DFT results

Compound  Theory  log₁₀ of the SRH-limited carrier lifetime [s]
Ba in a 10 nm thick Ga24In12N36 layer  HSE06 multiphonon and radiative capture coefficients in Shockley-Read-Hall statistics  -8.38